aqueous [Co(HPO4)(H2O)5] complex, octahedral, quartet, ligand bound by 1 phosphoryl O, protonated at phosphoryl O; ligand, in any protonation state: phosphate; ωB97M-V/SMD//B3LYP-D4 with no outer waters (remark: a structure keeps a stray imaginary mode); Wiberg bond order from Co to the ligand's phosphoryl O 0.23; lowest Wiberg index between cobalt and an aqua ligand 0.14; max. WBI(Co–OH2) 0.16